Calculations on the RbLaSe2 (11-20) surface (space group R-3m, rhombohedral) (13.2 Å thick) with DFT-HSE06 yield a mean distance to the nearest neighbour of 3.052 Å, a distance between the film's outermost nuclei of 11.42 Å and a shortest distance between two atoms of 2.861 Å.